Calculated properties

formula & case & functional & remark & ¹⁷O quadrupolar coupling constant C_Q [MHz] \\
\hline
amorphous form of InGaZnO$_{4}$ & O atom (bonded to 1 In, 1 Ga and 2 Zn; 3.37 Å from the defect) at an O vacancy holding one H (charge +1; as H on metal; the missing O was bonded to 3 In and 1 Ga; nearest metals In at 2.1 Å, In at 2.2 Å, Ga at 2.3 Å, In at 2.3 Å and Ga at 3.3 Å) & HSE06 on r2SCAN geometries & such values missed their lab check; a learned potential made the glass & -3.13 \\